Simulation summary

intermetallic ScMgAu6 (C2/m, monoclinic) | r2SCAN | interband ε2 (3 eV) 12 | interband ε2 (5 eV) 6.2
cesium uranium chloride Cs3UCl6 (P2_1/c, monoclinic) | r²SCAN+U | electron effective mass 0.66 electron masses
Ac2MgN2Br2 (I4/mmm, tetragonal) | r²SCAN+rVV10 | formation energy -1.76 eV per atom
TlBO2 (P4_1, tetragonal) | r2SCAN | elastic constant (C11) 25.2 GPa | elastic constant (C12) 13.1 GPa | elastic constant (C13) 13.0 GPa | elastic constant (C33) 97.9 GPa | elastic constant (C44) 15.7 GPa | elastic constant (C66) 10.4 GPa
LaEuPd2 (Amm2) | r2SCAN | formation energy -0.78 eV per atom
intermetallic Ta2NbPt (P4_2/mmc, tetragonal) | r2SCAN | permittivity at 633 nm (ε1) 0.94 | permittivity at 633 nm (ε2) 36
CdSnAsP (I2_12_12_1, orthorhombic) | r²SCAN+rVV10 shifted to the HSE06 gap | refractive index at 589 nm (along a) 4.10 | refractive index at 589 nm (along b) 4.05 | refractive index at 589 nm (along c) 4.16
cobalt arsenide Co3As (Cmcm, orthorhombic) | r2SCAN | magnetic moment 1.17 μB per atom
calcium gallium silicide Ca2GaSi3 (Fmmm, orthorhombic) | r2SCAN | electrons per atom (filled shells, Ga 4s) 1.1 | band centre from the Fermi level (filled shells, Ga 4s) -8.16 eV | electrons per atom (filled shells, Ga 4p) 2.8 | band centre from the Fermi level (filled shells, Ga 4p) -3.73 eV | electrons per atom (filled shells, Si 3p) 3.3 | band centre from the Fermi level (filled shells, Si 3p) -4.02 eV
CuGa2AsTe2 (I-4m2, tetragonal) | r²SCAN+rVV10 | field gradient Vzz (Te) -31.2 ×10²¹ V/m² | field gradient's asymmetry (Te) 0.48
intermetallic Mg2Ga2Al3 (C2/m, monoclinic) | r2SCAN | electrons per atom (filled shells, Ga 4s) 1.2 | band centre from the Fermi level (filled shells, Ga 4s) -6.70 eV | electrons per atom (filled shells, Ga 4p) 2.8 | band centre from the Fermi level (filled shells, Ga 4p) -3.36 eV | electrons per atom (filled shells, Al 3p) 2.3 | band centre from the Fermi level (filled shells, Al 3p) -3.94 eV
Ba3Au4Si4 (C2/m) | r2SCAN | elastic constant (C44) 29.4 GPa | elastic constant (C55) 32.8 GPa | elastic constant (C66) 32.3 GPa | elastic constant (C15) -0.8 GPa | elastic constant (C25) 2.5 GPa | elastic constant (C35) 9.6 GPa
Li4Co2OF7 (Pc, monoclinic) | r²SCAN+U | mean Bader basin volume (Li) 3.0 Å³ | mean Bader basin volume (Co) 8.3 Å³ | mean Bader basin volume (O) 14.7 Å³ | mean Bader basin volume (F) 14.3 Å³
FrZnVP6O18 (P1, triclinic) | r²SCAN+U | mean Bader charge (Fr) 0.95 e | mean Bader charge (Zn) 1.50 e | mean Bader charge (V) 2.10 e | mean Bader charge (P) 3.88 e | mean Bader charge (O) -1.55 e
Ti3GaCN (P-3m1) | r2SCAN | states at the Fermi level 0.43 per eV per atom
copper zinc chloride CuZn2Cl6 (C2/c, monoclinic) | r²SCAN+U+rVV10 | site moments (Cu) 0.61 μB
rubidium lanthanum neptunium selenide Rb2LaNpSe4 (P2/m, monoclinic) | r²SCAN+rVV10 | electron mass (along b) 0.37 m_e | electron mass (at 9° from [101]) 0.69 m_e | electron mass (at 4° from [10−1]) 1.0 m_e
KCrSnO4 (Pm) | r²SCAN+U | theoretical band gap 3.03 eV
hafnium manganese silicide HfMnSi2 (Immm, orthorhombic) | r2SCAN | sizes of spin moments (with spin-orbit coupling, Mn) 2.08 μB
titanium manganese platinum carbide Ti2MnPtC (P4/mmm, tetragonal) | r2SCAN | formation energy -0.71 eV per atom
LiTlIBr (P63mc) | r²SCAN+rVV10 | volume 34.6 Å³ per atom
cesium strontium plutonium oxide Cs2SrPu3O12 (P-1, triclinic) | r²SCAN+U | energy above hull 6 meV/atom | density 6.78 g/cm³
sodium dysprosium copper fluoride NaDyCu2F8 (I422, tetragonal) | r²SCAN shifted to the HSE06 gap | refractive index at 589 nm (across c) 1.48 | refractive index at 589 nm (along c) 1.51
platinum silver boride Pt3AgB (R-3m, rhombohedral) | r2SCAN | absorption of a small sphere in water (400 to 700 nm) 20 μm²/μm³ | absorption of a small sphere in water (700 to 1350 nm) 4.4 μm²/μm³